{"compound": "BeCdSi2P4", "space_group": "I-4, No. 82", "system": "neutral Cd vacancy (V_Cd), supercell of 32 atoms", "method": "DFT-PBE", "remark": "doubtful", "net spin magnetic moment per cell [μB]": 0.222, "largest on-site spin moment [μB]": 0.025}
{"compound": "beta-CsCl", "system": "neutral Cl vacancy (V_Cl), supercell of 32 atoms", "method": "DFT-PBEsol", "remark": "doubtful", "net spin magnetic moment per cell [μB]": 1}